HSE06 gives K₂SnAs₂ [Ibam] (+1.6% uniaxial strain along [010]) a calculated lowest direct bandgap of 1.791 eV, a ΔE vs. the undeformed cell of 0.599 meV per atom and a σ (uniaxial, tension positive) of 0.362 GPa.